DFT results

NiCu3 (No. 221) | r²SCAN | volume: 11 Å³ per atom
La3RhSe2 (No. 139), (110) surface plane, 12.1 Å slab | BEEF-vdW (remark: doubtful: it includes the strain energy of another functional's geometry) | surface energy σ: 0.6 J/m2
FePt3 (No. 194) | vdW-DF2 | density of states N(E) averaged over approximately EF ± 0.4 eV: 1.106 states/eV per atom | highest spin magnetic moment among all atomic sites: 3.021 Bohr magnetons; vs measured: FePt3 (Pm-3m): ordered moment 3.3 μB (for Fe)
Hf2S3 (No. 148), (11-20) surface plane, 12.1 Å slab | r2SCAN+SOC | E_vac − EF: 4.4 eV
Mo2Ru5 (No. 166), (11-20) surface plane, 6.7 Å slab | GGA-PBEsol | surface energy σ: 3.0 J/m2
MoNiP (P-62m) | r²SCAN | ΔEf: -0.6 eV per atom
ordered Sn0.5Ge0.25Si0.25 (No. 11), (001) surface plane, H-capped slab of thickness 14.0 Å | TASK | electron affinity χ: 3.7 eV
Ti2InS (No. 166) | MS0 | density of states N(E) averaged over approximately EF ± 0.4 eV: 0.807 states/eV per atom
Ti2NbSn (No. 63) | DFT-LDA | calculated electronic band gap: 0.0 eV
ScSiSe3, Tl substituting for Si in a sheet, 1 in every 8 substituted | DFT-LDA | electron affinity χ: 5.7 eV
Co6AgIrAl8 (No. 221) | GGA-PBEsol | volume: 12 Å³ per atom
PtTe (P42/mmc) | DFT-LDA | density of states N(E) averaged over approximately EF ± 0.2 eV: 0.158 states/eV per atom | average electron speed at the Fermi level: 4.173 10⁵ m/s
SrMgAu2Ge2 (No. 164) | GGA-PBEsol | volume: 21 Å³ per atom
SrCa2Te3 (No. 164) | GGA-PBEsol | effective mass of electrons: 0.34 mₑ
Na10CuAgAs4 (No. 10) | HSE | median of the optical transition energies: 3.856 eV
MgZr2Pt (P4mm) | PET-OMAD-S (machine-learned potential) | volume: 19 Å³ per atom
Bi2Ge2O7 (No. 12), (110) surface plane, 17.0 Å slab | DFT-LDA (remark: doubtful: it includes the strain energy of another functional's geometry) | surface energy σ: 0.7 J/m2
La2LuScO6 (No. 187), (11-20) surface plane, 3.8 Å slab | r2SCAN+D3(BJ)-ATM | ionisation energy: 5.2 eV
Ca4IrO6 (No. 167), S substituting for O, 1 in every 24 substituted | PBE0 | calculated gap between the highest occupied and lowest unoccupied levels: 2.022 eV | total magnetization of the cell: 4 Bohr magnetons | highest spin magnetic moment among all atomic sites: 0.592 Bohr magnetons
ordered W0.25Mo0.75Se1.75Te0.25 (No. 6), neutral H in an interstitial position, 24-atom cell, μi = μi(pure element) | r²SCAN (remark: doubtful: it includes the strain energy of another functional's geometry) | E_f: 1.1 eV
AlVO4 (No. 12), (001) surface plane, 18.1 Å slab | BEEF-vdW | calculated electronic band gap: 2.2 eV
Gd2V2O7 (No. 2) | r2SCAN0 (remark: not the ground state; doubtful) | calculated widest gap in the density of states around EF: 3.585 eV
LaPtGeN (No. 129) | PET-OMat-S (machine-learned potential) | volume: 18 Å³ per atom
hexagonal WO3 (No. 191), Ag substituting for W, 11.1% Ag substitution | GGA-PBEsol | calculated gap between the highest occupied and lowest unoccupied levels: 0.000 eV | calculated widest gap in the density of states around EF: 0.241 eV; vs measured: WO3 (hexagonal, P6/mmm): optical gap 3.17 eV (nanostructure, hydrothermal nanosheet film grown with 20% ethanol, UV-Vis Tauc plot)
CaLaAg4Si4 (No. 123), Ge substituting for Si (site 1 of 2), 1 in every 16 substituted | r²SCAN | density of states N(E) averaged over approximately EF ± 0.4 eV: 0.267 states/eV per atom
Ba2Hf3O8 (No. 12), (110) surface plane, 11.4 Å slab | HSE | calculated direct band gap: 5.052 eV
Co2AlSi2 (No. 164), Mo substituting for Co, 8.33% Mo substitution | r²SCAN | a: 3.928 Å | cell parameter along the c axis: 4.641 Å | avg. dopant–NN distance (11 neighbors): 2.577 Å | atomic volume change ΔΩ/Ω0: 3.077 %
ordered Ta0.125Nb0.875As0.25P0.75 (No. 8) | HSE | density of states N(E) averaged over approximately EF ± 0.4 eV: 0.155 states/eV per atom
TiPtGe2 (No. 26), (010) surface plane, 12.9 Å slab | GGA-PBEsol | density of states N(E) averaged over approximately EF ± 0.2 eV: 0.727 states/eV per atom
ordered Mg0.5Zn0.5Ni2 (No. 216), neutral B in an interstitial position, 24-atom cell, μi = μi(pure element) | SCAN+rVV10 (remark: doubtful: it includes the strain energy of another functional's geometry) | E_f: 0.7 eV
MnGa2O4 (No. 12), (010) surface plane, 6.0 Å slab | HISS (remark: not the ground state) | ionisation energy: 6.5 eV
VMo4 (No. 12), (100) surface plane, 12.6 Å slab | r²SCAN | surface energy σ: 3.1 J/m2